DFT results

crystal, space group, system, theory, remark, result
nitrogen incorporated in place of oxygen in an amorphous Ga-Zn-O network (Ga-to-Zn ratio of 1 to 2), -, "at an O site originally bonded to Ga at 1.92 Å, Zn at 1.96 Å, Zn at 1.99 Å, Zn at 2.09 Å", HSE06, "a learned potential made the glass; not checked against measurements, and a related check on crystals missed; a single hole may be bound too weakly; one site in one model", correlation energy U -0.42 eV
gas-phase reaction RhCl(PF3)2 + CH3OH → Rh(CH3O)(PF3)2 + HCl, -, -, ωB97X-D3(BJ), -, entropy change of the reaction at 298 K and 1 bar -31.8 J/(mol K); ZPE correction to ΔH_rxn -14.2 kJ mol⁻¹
V2N, "P-31m, trigonal", "H bound to the V vacancy, H next to 5 V and 2 N", r²SCAN, not checked against measurements, "binding energy of interstitial hydrogen to the vacancy excluding ZPE (positive for attraction) 0.19 eV; binding energy Eb between the vacancy and the H interstitial (zero-point vibrations included, positive if binding is favourable) 0.18 eV"
perovskite-type PbZrO3, -, "stress-free, space group R3c, pseudocubic axes a ≤ b ≤ c, single domain at 0 K and fixed strain", LDA, "not checked against measurements; the cell is polar, so this may be a frozen ferroelectric's response", static relative permittivity along the a axis 65.9; static dielectric constant along b 68.0; εc(0) 68.0
"CH3O adlayer/MoSi2(10-11) (hexagonal phase, Si-terminated)", -, 1.07 nm² cell, RPBE//rev-vdW-DF2, not checked against measurements; the surface itself rearranges, "adlayer formation energy per adsorbate at 5.6 nm⁻², from CH4(g), H2O(g) and H2(g) 0.76 eV; adlayer formation energy per adsorbate at 6.6 nm⁻², from CH4(g), H2O(g) and H2(g) 0.87 eV; adlayer formation energy per adsorbate at 8.4 nm⁻², from CH4(g), H2O(g) and H2(g) 0.97 eV"
oxygen-deficient Al-doped rutile TiO2 (2 Ti-site Al and 1 O vacancy in 8 f.u.), -, "lowest arrangement found, (101) film clamped to the lattice of RuO2, space group P1, the ideal rutile cell's axes, single domain at 0 K and fixed strain", PBEsol, the same calculation in r2SCAN+rVV10 missed its lab check; r2SCAN+rVV10 missed a lab check of how strain shifts anatase's soft mode; undoped rutile TiO2 comes out much too soft, "induced out-of-plane polarisation at a field of 1 MV/cm, in the softer sense 5.99 μC/cm²; out-of-plane energy storage density at 1 MV/cm (softer polarity) 2.99 J/cm³"
"1H-MoS2 monolayer, free-standing, with one top-side S point vacancy and one Ta atom", -, where it lands from above, r2SCAN+rVV10, -, "Ta Bader charge 0.97 e; Hirshfeld spin population of Ta, N↑ − N↓ 0.77 μ_B; net magnetic moment (spin) 1 μ_B; nearest-neighbour Ta–Mo distance 2.58 angstrom; nearest-neighbour Ta–S distance 2.63 angstrom"
α-cristobalite SiO2(101) terminated by 4.9 non-geminal single silanol groups per nm², -, "reaction O-Sn(NMe2)3* + OH → O-Sn(NMe2)2(NMeCH2)* + H2O (hydrogen abstraction by a radical; following O-H* + Sn(NMe2)4 → O-Sn(NMe2)3* + HNMe2; the grafted Sn is bonded to one O of the surface), 1.63 nm² cell", ωB97M-V//r2SCAN+rVV10, not checked against measurements; depends on whether the radical takes a hydrogen bond, apparent barrier referenced to separated reactants -1.18 eV; reverse activation energy from the adsorbed products 0.53 eV